First-principles data

Q: What does rev-vdW-DF2//r²SCAN+rVV10 give for the reaction SbCl3(g) → SbCl2* + Cl* (dissociative adsorption; SbCl2 goes to the Si rest atom and Cl to the Si adatom) at an adatom and the nearest rest atom (bare Si and bare Si) on clean Si(111)-(2×2) adatom reconstruction (1.54 nm² cell) (remark: not checked against measurements)?
A: The adsorption energy prior to reaction, negative for binding is -0.81 eV and the reaction energy ΔE, separated reactants → product, at the most favorable site found is -2.48 eV.